Task: estimate the r2SCAN result for a (001)-oriented tetragonal ZrTiGe surface (I4/mmm) (7.4 Å thick layer).
Answer: average DOS within approximately ±0.2 eV of the Fermi level 1.130 states/eV per atom

Task: estimate the HSE06 result for orthorhombic BaAu (Pnma).
Answer: average DOS within approximately ±0.2 eV of the Fermi level 0.541 states/eV per atom

Q: What does r2SCAN+SOC give for a (10-10)-oriented hexagonal TiIr3 surface (P63/mmc) (9.5 Å thick layer) (remark: doubtful)?
A: The average DOS within approximately ±0.2 eV of the Fermi level is 0.873 states/eV per atom.

Q: What does r2SCAN give for the (11-20) surface of Y2C electride (R-3m) (7.1 Å film)?
A: The average DOS within approximately ±0.2 eV of the Fermi level is 0.719 states/eV per atom.